Simulation summary

CaCoIn (space group Pnma, no. 62) by r²SCAN+rVV10 (remark: doubtful: a missing or small moment may come from starting with too little spin, or none) → volume 20.3 Å³ per atom
Ge₄SeTe₃ (space group Cm, no. 8), +1.8% shear strain between [010] and [001] by PET-MAD-S 1.6 (machine-learned potential) → energy relative to the unstrained cell 1.283 meV/atom, shear stress 0.849 GPa
Sr₂CuCrO₃S (space group Pmmn, no. 59), spins 90° spiral by GGA-PBEsol → mean distance to the nearest neighbour 2.170 Å
Al₂NP (space group R3m, no. 160) by rev-vdW-DF2 → bulk modulus 112 GPa
CuIn₃As₂Se₂ (space group P-4m2, no. 115) by PET-MAD-S 1.6 (machine-learned potential) → volume 26.4 Å³ per atom
InGaB₂As₄ (space group Cm, no. 8), at 10 GPa by r²SCAN → longest distance from Ga to its first shell of neighbours 2.432 Å, change in volume -8.694 %
Sc₂CI₂ (space group R-3m, no. 166), started as C2/m by r²SCAN (remark: doubtful: it includes the strain energy of another functional's geometry) → energy relative to the P-3m1 structure 0.53 meV/atom
Ag₂Se₃ (space group R-3m, no. 166) by r²SCAN+D3(BJ) → formation energy 0.04 eV per atom
AsTeCl, isolated sheet by HSE (remark: doubtful) → ionization energy 5.84 eV
Sc₂O₂Se (space group Immm, no. 71) by r²SCAN → volume 16.7 Å³ per atom
Co₆Cu₂FeNi (space group Amm2, no. 38) by r²SCAN → magnetic moment 1.41 μB per atom
PdAlCl₆ (space group P-1, no. 2) by PET-OMAD-S (machine-learned potential) → shear modulus (Hill average) 23.20 GPa, Young's modulus (Hill average) 57.48 GPa, Poisson's ratio (Hill average) 0.239, longitudinal speed of sound in a polycrystal 4.382 km/s, transverse speed of sound in a polycrystal 2.567 km/s, elastic Debye temperature 310.1 K